Computed values

Ta2VRu5 [Pbam], Ti substituting for V, 1 in 4; PET-MAD-S 1.6 (machine-learned potential); substitution energy E_sub -0.7 eV
AgBi3O4Br2 [Amm2]; r²SCAN+D3(BJ); calculated maximum bandgap in the neighbourhood of the Fermi energy 2.184 eV; calculated ε(lowest unoccupied) − ε(highest occupied) 2.184 eV